Simulation summary

According to r²SCAN on r²SCAN+rVV10 geometries, an I atom (bonded to Hf, and to Cu of the surface; one of 2 alike) of intact adsorbed HfI4 on adsorbate-free Cu (111) facet (areal coverage of 1.14 per square nanometer) has a Bader charge of I (ground state) of -0.48 e, a Bader charge of I (with the core hole, counting its charge) of 0.00 e and an adsorbate's gain of Bader electrons with the core hole (which overstates the charge transfer) of 0.73.

According to r²SCAN on r²SCAN+rVV10 geometries, an I atom (bonded to Si, and to Si of the surface) of intact adsorbed SiH2I2 on p(2×2) asymmetric-dimer reconstruction of clean Si(100) (areal coverage of 0.85 per square nanometer) (remark: at best metastable, as a reacted form is lower) has a Bader charge of I (ground state) of -0.45 e, a Bader charge of I (with the core hole, counting its charge) of 0.07 e and an adsorbate's gain of Bader electrons with the core hole (which overstates the charge transfer) of 0.31.